formula, system, method, remark, result
dissociation of adsorbed MoCl into adsorbed Mo and Cl on Mo(110) with 6.2 preadsorbed I atoms per nm², 1.12 nm² cell, optB88-vdW//rev-vdW-DF2, this method puts whole depositions too far uphill, "reaction energy relative to isolated adsorbed species, without coadsorbate interactions -0.30 eV"
amorphous Al2O3 with 7.2 OH/nm², "reaction O-H* + SiMe2(C2H4CF3)(NMe2) → O-SiMe2(C2H4CF3)* + HNMe2 (SiMe2(C2H4CF3)(NMe2) = (dimethylamino)dimethyl(3,3,3-trifluoropropyl)silane), 1.11 nm² cell", r²SCAN+rVV10, not checked against measurements; one patch of a glass that a learned potential made; the gaseous product is hardly bound there; the slab has a lower form, ΔE_rxn (separated reactants → adsorbed products) -0.69 eV
amorphous SiO2 with 4.1 OH/nm², "reaction O-H* + HfCl4 → O-HfCl3* + HCl at a full inhibitor layer of butanoic acid (bound by nPrCOOH + OH* → C4H7O2* + H2O; 3.4 per nm²), less one molecule per cell,, 1.45 nm² cell", optB88-vdW//r²SCAN+rVV10, not checked against measurements; one patch of a glass that a learned potential made; the separated products may be too high; the slab has a lower form, overall energy change of reaction from isolated reactants to isolated products -0.64 eV
formation of cyclo[C(CHC)CHCHCHCH]* and H* from cyclo[C(CHCH)CHCHCHCH]* on the Co(0001) facet, -, RPBE//rev-vdW-DF2, not checked against measurements, "reaction energy relative to isolated adsorbed species, without coadsorbate interactions 0.03 eV"